| crystal | space group | case | method | remark | result |
|---|---|---|---|---|---|
| kotulskite (PdTe) | P63/mmc | - | r²SCAN | - | density of states within about 0.2 eV of the Fermi level 0.505 states/eV per atom; mean Fermi velocity 5.764 10⁵ m/s |
| CuGaTi2 | P4/mmm, no. 123 | - | PBEsol | - | density of states within about 0.2 eV of the Fermi level 0.868 states/eV per atom; shear modulus (Hill average) 60.11 GPa; Young's modulus (Hill average) 157.3 GPa; elastic constant C11 177.5 GPa; elastic constant C12 104.1 GPa; elastic constant C13 120.4 GPa |
| tetragonal titanium(II) hydride | - | - | rev-vdW-DF2 | - | density of states within about 0.2 eV of the Fermi level 0.407 states/eV per atom; mean Fermi velocity 2.307 10⁵ m/s; energy relative to the fluorite structure -2.16 meV/atom |
| alpha-Sn | Fd-3m | +3% biaxial strain in the (001) plane, other dimensions held | PBEsol | - | density of states within about 0.2 eV of the Fermi level 0.104 states/eV per atom; energy relative to the unstrained cell 16.62 meV/atom; mean in-plane stress, positive in tension 2.377 GPa |
| Ni3Sn2Te2 | R-3m | - | r²SCAN | - | density of states within about 0.2 eV of the Fermi level 0.639 states/eV per atom |
| Co2GeLi | Fm-3m, no. 225 | - | r²SCAN | - | density of states within about 0.2 eV of the Fermi level 0.405 states/eV per atom; mean Fermi velocity 5.173 10⁵ m/s |
| B1 scandium monoantimonide | - | under 4.5 GPa pressure | PBEsol | - | density of states within about 0.2 eV of the Fermi level 0.185 states/eV per atom; mean Fermi velocity 7.247 10⁵ m/s; shear modulus (Hill average) 40.82 GPa; Young's modulus (Hill average) 106.3 GPa; elastic constant C11 213.5 GPa; elastic constant C12 27.44 GPa |
| TiP-type zirconium monoarsenide | - | (0001)-plane biaxial strain: +2%, cell clamped out of plane | WC | - | density of states within about 0.2 eV of the Fermi level 0.337 states/eV per atom; energy relative to the unstrained cell 12.96 meV/atom; mean in-plane stress, positive in tension 5.030 GPa |
| HfZrC2 | I41/amd | - | LDA | - | density of states within about 0.2 eV of the Fermi level 0.138 states/eV per atom |
| Ta2RhCu | I4/mmm | - | PBEsol | - | density of states within about 0.2 eV of the Fermi level 0.808 states/eV per atom; mean Fermi velocity 4.555 10⁵ m/s; shear modulus (Hill average) 57.20 GPa; Young's modulus (Hill average) 158.3 GPa; elastic constant C11 255.7 GPa; elastic constant C12 240.7 GPa |
| iridium(IV) selenide (IrSe2) | P42/mnm, no. 136 | - | PBE | - | density of states within about 0.2 eV of the Fermi level 1.131 states/eV per atom |
| LaRu2Si2 | I4/mmm, no. 139 | - | LDA | - | density of states within about 0.2 eV of the Fermi level 0.426 states/eV per atom |
| Al5RuTa2 | P4/mmm, no. 123 | - | r²SCAN | - | density of states within about 0.2 eV of the Fermi level 0.488 states/eV per atom |
| AgPdSn2 | P-3m1, no. 164 | - | LDA | - | density of states within about 0.2 eV of the Fermi level 0.356 states/eV per atom; mean Fermi velocity 9.912 10⁵ m/s |
| MoP | P-6m2 | at 8 GPa | r²SCAN | - | density of states within about 0.2 eV of the Fermi level 0.347 states/eV per atom; mean Fermi velocity 6.778 10⁵ m/s; Drude plasma energy (mean over directions) 5.695 eV; Drude plasma energy (in the basal plane) 5.366 eV; Drude plasma energy (along c) 6.303 eV; resistivity times mean free path, ρλ (mean over directions) 11.20 10⁻¹⁶ Ω m² |
| CN2Nb2Ta | P3m1, no. 156 | - | r²SCAN | - | density of states within about 0.2 eV of the Fermi level 0.387 states/eV per atom; Drude plasma energy (mean over directions) 3.826 eV; Drude plasma energy (in the basal plane) 4.527 eV; Drude plasma energy (along c) 1.712 eV; resistivity times mean free path, ρλ (mean over directions) 14.95 10⁻¹⁶ Ω m²; resistivity times mean free path, ρλ (in the basal plane) 10.88 10⁻¹⁶ Ω m² |
| hexagonal magnesium diboride | - | +0.8% strain applied along the [0001] axis | LDA | - | density of states within about 0.2 eV of the Fermi level 0.235 states/eV per atom; mean Fermi velocity 8.327 10⁵ m/s |
| ScAuGe | P63mc | -0.5% biaxial strain in the (0001) plane | LDA | doubtful | density of states within about 0.2 eV of the Fermi level 0.184 states/eV per atom |
| BInP2 | R-3m, no. 166 | - | WC | - | density of states within about 0.2 eV of the Fermi level 0.358 states/eV per atom; mean Fermi velocity 9.593 10⁵ m/s |
| Al4CuPt | I422, no. 97 | - | PBEsol | doubtful | density of states within about 0.2 eV of the Fermi level 0.397 states/eV per atom |
| cubic antiperovskite AlLa3N | - | lattice parameters set to La3InN values | r²SCAN | - | density of states within about 0.2 eV of the Fermi level 0.446 states/eV per atom; shear modulus (Hill average) 43.35 GPa; Young's modulus (Hill average) 105.9 GPa; elastic constant C11 125.8 GPa; elastic constant C12 32.04 GPa; elastic constant C44 41.14 GPa |
| Al3Cu | I4/mmm, no. 139 | - | PBEsol | - | density of states within about 0.2 eV of the Fermi level 0.345 states/eV per atom; mean Fermi velocity 12.28 10⁵ m/s; Drude plasma energy (mean over directions) 10.44 eV; Drude plasma energy (in the basal plane) 10.63 eV; Drude plasma energy (along c) 10.04 eV; resistivity times mean free path, ρλ (mean over directions) 6.152 10⁻¹⁶ Ω m² |
| CaC2-type yttrium dicarbide | - | - | r²SCAN | - | density of states within about 0.2 eV of the Fermi level 0.240 states/eV per atom; mean Fermi velocity 9.819 10⁵ m/s; Drude plasma energy (mean over directions) 7.151 eV; Drude plasma energy (in the basal plane) 6.578 eV; Drude plasma energy (along c) 8.178 eV; resistivity times mean free path, ρλ (mean over directions) 10.29 10⁻¹⁶ Ω m² |
| NbSiAs | P4/nmm | +2% biaxial strain in the (001) plane | PBEsol | - | density of states within about 0.2 eV of the Fermi level 0.254 states/eV per atom; Drude plasma energy (mean over directions) 2.172 eV; Drude plasma energy (in the basal plane) 2.110 eV; Drude plasma energy (along c) 2.291 eV; resistivity times mean free path, ρλ (mean over directions) 45.52 10⁻¹⁶ Ω m²; resistivity times mean free path, ρλ (in the basal plane) 46.47 10⁻¹⁶ Ω m² |
| AlC2Nb | P-6m2, no. 187 | - | PBEsol | - | density of states within about 0.2 eV of the Fermi level 0.119 states/eV per atom; shear modulus (Hill average) 136.0 GPa; Young's modulus (Hill average) 340.8 GPa; elastic constant C11 473.4 GPa; elastic constant C12 101.6 GPa; elastic constant C13 106.6 GPa |
| GeRuTa | P4/nmm, no. 129 | - | r²SCAN | - | density of states within about 0.2 eV of the Fermi level 0.582 states/eV per atom; shear modulus (Hill average) 70.79 GPa; Young's modulus (Hill average) 189.0 GPa; elastic constant C11 237.9 GPa; elastic constant C12 124.0 GPa; elastic constant C13 170.8 GPa |
| B2 LuAu | Pm-3m | +3% biaxial strain in the (001) plane, other dimensions held | r²SCAN | - | density of states within about 0.2 eV of the Fermi level 0.482 states/eV per atom; mean Fermi velocity 7.581 10⁵ m/s; Drude plasma energy (mean over directions) 6.063 eV; Drude plasma energy (in the basal plane) 6.120 eV; Drude plasma energy (along c) 5.947 eV; resistivity times mean free path, ρλ (mean over directions) 11.40 10⁻¹⁶ Ω m² |
| nickeline (nickel monoarsenide) | P63/mmc, no. 194 | - | LDA | - | density of states within about 0.2 eV of the Fermi level 0.538 states/eV per atom; mean Fermi velocity 5.922 10⁵ m/s |
| CaHg2 | P6/mmm | - | PBEsol | - | density of states within about 0.2 eV of the Fermi level 0.491 states/eV per atom; mean Fermi velocity 5.985 10⁵ m/s; shear modulus (Hill average) 20.60 GPa; Young's modulus (Hill average) 53.82 GPa; elastic constant C11 108.3 GPa; elastic constant C12 58.40 GPa |
| B2 CoAl | Pm-3m | - | PW91 | - | density of states within about 0.2 eV of the Fermi level 0.407 states/eV per atom; mean Fermi velocity 3.040 10⁵ m/s |
| AgAl2Ti | I-4m2, no. 119 | - | LDA | - | density of states within about 0.2 eV of the Fermi level 0.765 states/eV per atom; mean Fermi velocity 3.763 10⁵ m/s |
| BaP2Rh2 | I4/mmm, no. 139 | - | r²SCAN | - | density of states within about 0.2 eV of the Fermi level 0.647 states/eV per atom; Drude plasma energy (mean over directions) 4.234 eV; Drude plasma energy (in the basal plane) 4.464 eV; Drude plasma energy (along c) 3.732 eV; resistivity times mean free path, ρλ (mean over directions) 13.74 10⁻¹⁶ Ω m²; resistivity times mean free path, ρλ (in the basal plane) 12.29 10⁻¹⁶ Ω m² |